First-principles data

## gaseous AlH2(CF3), name: dihydrido(trifluoromethyl)aluminium
ωB97M-V//ωB97X-D3(BJ) results
Al 3p character of the excess-electron orbital in the relaxed anion: 71 %
Al 3s character of the excess-electron orbital in the relaxed anion: 14 %
H 1s character of the excess-electron orbital in the relaxed anion: 6 %
excess-electron orbital weight outside the occupied free-atom shells (relaxed anion): 5 %
rms radius of the added electron's orbital at the anion equilibrium geometry: 2.0 Å

## molecular O2 at an interstitial site in a-In-Zn-O (In:Zn atomic ratio 1:3), at a site next to a void, relaxing in charge state 0 to triplet O2 with one O not bonded to any metal and the other bonded to Zn at 2.47 Å, Fermi level at the CBM, relative to O2 gas
DD-PBE0 results
remark: a learned potential made the glass; not checked against measurements, and a related check on crystals missed; without dispersion; one site in one model
ΔEf (charge 0): 1.24 eV
ΔEf (charge -1): 0.43 eV

## SiH3Br(ads) → SiH3(ads) + Br(ads) on hexagonal MoSi2(10-11) (Si termination)
RPBE//rev-vdW-DF2 results
remark: not checked against measurements; the surface itself rearranges
reaction energy E_rxn, non-interacting separate adsorbates: -0.69 eV

## Y2O3 in non-crystalline form, reaction Y-O + HF → Y-F + H-O of one molecule with one Y-O bond, for one 2.25 Å bond chosen as representative, with 6 O around the Y under attack and 4 Y around the leaving O, at 97°, 100° and 149° to the bond
r2SCAN+rVV10 results
remark: this method missed its lab check on reaction energies; a learned potential made the glass; other bonds change too; the search is unsure in glasses with a metal; the molecule falls apart with no barrier; the attacked bond doesn't fully break
ΔG of reaction at 25 °C, 1 bar per gas: -0.31 eV
ΔG of reaction at 400 °C, 1 bar per gas: 0.27 eV
ΔG of reaction at 900 °C, 1 bar per gas: 1.04 eV

## In-for-Ti substitution in amorphous Ti42C17N41, average over sites
r2SCAN meta-GGA results
remark: a learned potential made the glass
Bader effective charge of In, positive for electron loss: 1.46 e
Bader atomic volume of In: 12.9 Å³
μ(In): 0.0 Bohr magnetons
distance between In and the closest atom: 2.11 Å

## isolated neutral F–Ne diatomic system, most stable electronic state found, E = 0 for the dissociated atoms
scalar-relativistic MP2 results
remark: not checked against measurements
interaction potential at an internuclear distance of 0.7 Å: 74.09 eV
interaction potential at an internuclear distance of 0.8 Å: 45.27 eV
interaction potential at an internuclear distance of 0.9 Å: 30.07 eV
interaction potential at an internuclear distance of 1 Å: 21.95 eV
interaction potential at an internuclear distance of 1.1 Å: 15.46 eV
interaction potential at an internuclear distance of 1.2 Å: 9.731 eV

## MoI adsorbed on the (110) facet of Mo3Si with Si as the terminating layer
rev-vdW-DF2 results
net atoms-in-molecules (AIM) charge of the adsorbate: 0.04 e
adsorbate-induced work function change, one adsorbate per 1.35 nm²: 0.33 eV
upper end of the adsorbate's harmonic vibrational spectrum: 253 cm⁻¹

## otherwise H-covered Ge(110), reaction Sb(CH3)3(g) → Sb(CH3)2* + CH3* (dissociative adsorption) at two bonded surface atoms (bare Ge and bare Ge), 1.36 nm² cell
r2SCAN+rVV10 results
TS distance between the Sb and Ge atoms that become bonded: 3.12 Å
TS distance between the C and Ge atoms that become bonded: 2.19 Å
transition-state interatomic distance of the Sb–C bond broken in the reaction: 2.58 Å
lower bound on the magnitude of the imaginary frequency at the transition state: 153 cm⁻¹

## defective WZ Al0.75Sc0.25N ([V_cation] = 4.17% of cation sites, [V_N] = 4.17% of N sites, mutually compensating), zero stress, single Al34Sc12N46 SQS, homogeneous polarization switching via the nonpolar h-BN-like phase
r2SCAN meta-GGA results
remark: the same calculation in r2SCAN+rVV10 missed its lab check; real films switch at far lower fields
forward-switching intrinsic Ec, from the steepest gradient of the energy–polarization path: 14.6 MV/cm
Ec,int from the path's maximum slope, backward direction: 16.8 MV/cm

## amorphous InGaZnO4, O atom (bonded to 2 In and 2 Zn; 3.53 Å from the defect) at interstitial H (charge -1; as a hydroxyl; nearest metals Zn at 2.3 Å, In at 2.4 Å, Zn at 2.4 Å, Zn at 2.5 Å and Zn at 2.8 Å)
r2SCAN meta-GGA results
remark: such values missed their lab check; a learned potential made the glass; it may ionize in a larger cell; metals trap two of the electrons, and in HSE06 such forms are almost never as stable as charge +1; includes a lasting rearrangement of the glass
¹⁷O quadrupole coupling constant (C_Q): -2.73 MHz
EFG asymmetry parameter η: 0.83

## isolated neutral F–Re diatomic system, most stable electronic state found, E = 0 for the dissociated atoms
scalar-relativistic LDA results
remark: not checked against measurements
interaction potential at an internuclear distance of 0.2 Å: 10496.4 eV
interaction potential at an internuclear distance of 0.25 Å: 6446.7 eV
interaction potential at an internuclear distance of 0.3 Å: 4156.6 eV
interaction potential at an internuclear distance of 0.35 Å: 2759.4 eV
interaction potential at an internuclear distance of 0.4 Å: 1900.2 eV
interaction potential at an internuclear distance of 0.45 Å: 1350.0 eV

## clean MgO(100), surface O atom (bonded to 4 Mg, and to Al of the adsorbate; 0.3 Å above the adsorbate-free surface's top heavy atom) beside intact adsorbed AlMe2Cl, surface coverage 0.71 nm⁻²
r2SCAN+rVV10 results
distance from O to its nearest bonded Mg neighbour: 2.19 Å
O-Mg bond length (max): 2.24 Å
surface–adsorbate O–Al bond length: 1.83 Å